Calculated properties

formula; space group; method; result
NaAg3TiS4; P-43m; r2SCAN; "nearest neighbours (Ti–S) 2.32 Å; nearest neighbours (Ag–S) 2.53 Å; nearest neighbours (Na–S) 2.90 Å"
Cu2InSnS4; I-42m; r2SCAN; "nearest neighbours (Cu–S) 2.32 Å; nearest neighbours (In–S) 2.49 Å; nearest neighbours (Sn–S) 2.61 Å"
NaAgPb2Cl6; R3; r2SCAN+rVV10; "nearest neighbours (Ag–Cl) 2.66 Å; nearest neighbours (Na–Cl) 2.71 Å; nearest neighbours (Pb–Cl) 2.86 Å"
NaLa2S3; Immm; r2SCAN+rVV10; "nearest neighbours (La–S) 2.90 Å; nearest neighbours (Na–S) 2.91 Å"
disodium hexachlorostannate (Na2SnCl6); P21/c; r2SCAN+rVV10; "nearest neighbours (Sn–Cl) 2.44 Å; nearest neighbours (Na–Cl) 2.80 Å"
La2Ni2Al; C2/c; r2SCAN; "nearest neighbours (Ni–Al) 2.58 Å; nearest neighbours (La–Ni) 2.89 Å"
Co3SnGe2; P6/mmm; r2SCAN; "nearest neighbours (Co–Ge) 2.40 Å; nearest neighbours (Co–Sn) 2.56 Å"
C10H14Cl2F5N3Ti; C2/c; r2SCAN+rVV10; "nearest neighbours (N–H) 1.02 Å; nearest neighbours (H–C) 1.09 Å; nearest neighbours (C–F) 1.33 Å; nearest neighbours (N–C) 1.35 Å; nearest neighbours (N–Ti) 1.72 Å; nearest neighbours (Ti–Cl) 2.34 Å"
SrLaNiO4; Cmcm; r2SCAN+U; "nearest neighbours (Ni–O) 1.91 Å; nearest neighbours (La–O) 2.40 Å; nearest neighbours (Sr–O) 2.45 Å"
AcNpO4; C2/c; r2SCAN; "nearest neighbours (Np–O) 2.04 Å; nearest neighbours (Ac–O) 2.55 Å"
Sn6GeF16; C2/c; r2SCAN+rVV10; "nearest neighbours (Ge–F) 1.80 Å; nearest neighbours (Sn–F) 2.07 Å"
Sc2Ru3Ga2; C2/m; r2SCAN; "nearest neighbours (Ga–Ga) 2.46 Å; nearest neighbours (Ru–Ga) 2.49 Å; nearest neighbours (Ru–Ru) 2.50 Å; nearest neighbours (Sc–Ru) 2.74 Å"
calcium selenite (CaSeO3); P21/c; r2SCAN; "nearest neighbours (Se–O) 1.69 Å; nearest neighbours (Ca–O) 2.37 Å"
TlHgBr3; P21/m; r2SCAN+rVV10; "nearest neighbours (Hg–Br) 2.51 Å; nearest neighbours (Tl–Br) 3.31 Å"
NaNp4O12; P-1; r2SCAN+U; "nearest neighbours (Np–O) 1.87 Å; nearest neighbours (Na–O) 2.43 Å"
Ba3Pd4Sb4; Pmmm; r2SCAN+rVV10; "nearest neighbours (Pd–Sb) 2.61 Å; nearest neighbours (Ba–Pd) 3.51 Å; nearest neighbours (Ba–Sb) 3.52 Å"
Mn2FeNiN; P4/mmm; r2SCAN; "nearest neighbours (Fe–N) 1.90 Å; nearest neighbours (Mn–N) 1.95 Å; nearest neighbours (Mn–Ni) 2.72 Å"
InBr2F; C2/m; r2SCAN+rVV10; "nearest neighbours (In–F) 2.13 Å; nearest neighbours (In–Br) 2.66 Å"
SrMg5Ga2; Immm; r2SCAN; "nearest neighbours (Mg–Ga) 2.73 Å; nearest neighbours (Sr–Ga) 3.36 Å"
Zr5Mn; C2/m; r2SCAN; "nearest neighbours (Zr–Mn) 2.85 Å; nearest neighbours (Zr–Zr) 3.01 Å"
BaMgSn2; Pnma; r2SCAN; "nearest neighbours (Mg–Sn) 2.85 Å; nearest neighbours (Ba–Sn) 3.58 Å"
Sc3RhGa2AlGe2; Amm2; r2SCAN; "nearest neighbours (Rh–Al) 2.53 Å; nearest neighbours (Ga–Ge) 2.59 Å; nearest neighbours (Sc–Rh) 2.75 Å"
ThNi2Sn2; P4/nmm; r2SCAN; "nearest neighbours (Ni–Sn) 2.49 Å; nearest neighbours (Th–Ni) 3.22 Å"
Rb3ThU2O9; P3m1; r2SCAN+U; "nearest neighbours (U–O) 2.07 Å; nearest neighbours (Th–O) 2.28 Å; nearest neighbours (Rb–O) 3.08 Å"
Fe3CrV4O16; C2; r2SCAN+U; "nearest neighbours (V–O) 1.66 Å; nearest neighbours (Cr–O) 1.92 Å; nearest neighbours (Fe–O) 1.92 Å"
KPaTe2; R-3m; r2SCAN+rVV10; "nearest neighbours (Pa–Te) 3.14 Å; nearest neighbours (K–Te) 3.46 Å"
ZnAs; Imm2; r2SCAN; nearest neighbours (Zn–As) 2.44 Å
Tl2NbBr4F2; I4/mmm; r2SCAN+rVV10; "nearest neighbours (Nb–F) 1.89 Å; nearest neighbours (Nb–Br) 2.63 Å; nearest neighbours (Tl–Br) 3.40 Å"
Cs3HgF6; P21/c; r2SCAN; "nearest neighbours (Hg–F) 2.09 Å; nearest neighbours (Cs–F) 2.84 Å"
Fe4NiPd15; P4/mmm; r2SCAN; "nearest neighbours (Fe–Pd) 2.68 Å; nearest neighbours (Pd–Pd) 2.72 Å; nearest neighbours (Ni–Pd) 2.73 Å"
CsRb2Ge2Cl7; C2/m; r2SCAN+rVV10; "nearest neighbours (Ge–Cl) 2.40 Å; nearest neighbours (Rb–Cl) 3.21 Å; nearest neighbours (Cs–Cl) 3.72 Å"
Pd2Ga; P63/mmc; r2SCAN; "nearest neighbours (Pd–Ga) 2.48 Å; nearest neighbours (Pd–Pd) 2.76 Å"